| crystal | space group | method | remark | result |
|---|---|---|---|---|
| hexagonal In3P2As | P63mc | DFT-r2SCAN | without LO-TO splitting | highest-frequency Γ mode without LO–TO splitting 333 cm⁻¹ |
| tetragonal MoTiAl2 | P4/mmm | RPA@PBEsol | doubtful: it includes the strain energy of another functional's geometry | enthalpy of formation -0.30 eV per atom |
| PdAgC4N4 | Cmcm | rVV10 | - | electronic DOS in a window of about ±0.4 eV centered on the Fermi energy 0.282 states/eV per atom |
| hexagonal Sr2PtAl2Ga | P-6m2 | DFT-HSE06 | - | calculated Eg 0.00 eV |
| NaMg2InS4 | I-42m | DFT-HSE06 | - | highest Γ-point phonon frequency of the simulation cell 331.1 cm⁻¹ |
| Ti2W3C5 | Amm2 | DFT-r2SCAN | - | calculated Eg 0.00 eV |
| orthorhombic Sc2Ni2Ge | Immm | PET-OMat-S (machine-learned potential) | - | cell volume per atom 15.9 A^3/atom |
| monoclinic ScBiSe3 | P21/m | DFT-PBEsol | - | cell volume per atom 27.1 A^3/atom |